Crystal	Method	Remark	E_segr vs the solute in its ground-state site in bulk Cu (<0 = bound) [eV]
S diffusion along the Σ27 (115)[1-10] symmetric tilt grain boundary in fcc Cu	GGA-PBEsol	the same calculation in r2SCAN missed its lab check	-0.33